{"formula": "Mo(110), with half a layer of O in threefold hollows (2×1)", "case": "surface Mo atom (bonded to 2 O and 10 Mo, and to O of the adsorbate; 1.1 Å below the adsorbate-free surface's top heavy atom) beside reacted HCOOH (split into CHO2 (on Mo) and H (on O)), coverage 0.89 per nm²", "xc": "r²SCAN ΔSCF on r²SCAN+rVV10 geometries", "remark": "other products may be lower", "Mo 3d5/2 core-electron binding energy (CEBE) from EF on a scale anchored to one measured line [eV]": 228.33, "binding energy offset of the molybdenum 3d5/2 photoemission peak from the substrate's own peak [eV]": 0.43, "initial-state term of ΔEB(Mo 3d5/2) relative to the substrate line [eV]": 0.52, "final-state relaxation term in BE(Mo 3d5/2) − BE(substrate Mo 3d5/2) [eV]": -0.09}